Calculated properties

1. H loss from SiHCl$_{3}$* to give SiCl$_{3}$* and H* on the Si-terminated (112) facet of tetragonal-phase MoSi$_{2}$ already carrying 16.9 F adatoms per nm², slab cell with a surface area of 1.24 nm²: RPBE//rev-vdW-DF2 (remark: the surface itself rearranges; the layer rearranges into a higher form than its reference, and a lower one may exist; may include a further rebuilding of the surface; further bonds break past the saddle; the reactant is unbound in this method, so this means little) E$_{a}$ from the adsorbed reactant 4.16 eV
2. AbA/CaC/AbA-stacked 3-layer WS$_{2}$, atomic planes listed from the bottom, A/B/C for anions and a/b/c for cations: rev-vdW-DF2 with spin-orbit coupling (remark: not checked against measurements) calculated energy gap 1.1 eV
3. diamond cubic Si [Fd-3m], Ge on Si's site next to Zn on Si's site, charge -1, spin 1/2, about Cs symmetry, nucleus: Si with 4 Si at 2.35 to 2.36 Å, 3.81 Å from the atom with the most spin: HSE (remark: sensitive to the k-mesh; the isotropic part lacks core polarization) A$_{iso}$(²⁹Si) -16.1 MHz, anisotropic ²⁹Si hyperfine constant b (A∥ = a + 2b) -4.58 MHz
4. Ga-Zn-O in the amorphous phase (Ga:Zn at. ratio 2:1), Ga atom (neighbours O at 1.85, 1.89, 1.92 and 2.24 Å; H at 1.65 Å; nearest metal Ga at 2.88 Å; 1.65 Å from the defect) at an O vacancy holding one H (charge 0; as H on metal; the missing O was bonded to 3 Ga; nearest metals Ga at 1.7 Å, Ga at 1.7 Å, Ga at 2.0 Å, Ga at 3.3 Å and Zn at 3.4 Å): HSE06 on r2SCAN geometries (remark: not checked against measurements; a learned potential made the glass; this method's Ga and In couplings were 30 to 70% too small in two measured radicals; the isotropic part lacks core polarization; this form is never the stable one in HSE06) ⁶⁹Ga isotropic hyperfine coupling constant 428 MHz, ⁶⁹Ga hyperfine tensor principal component with the smallest absolute value 408 MHz, principal ⁶⁹Ga HFCC (middle in magnitude) 411 MHz, gallium-69 principal hyperfine parameter A of largest magnitude 465 MHz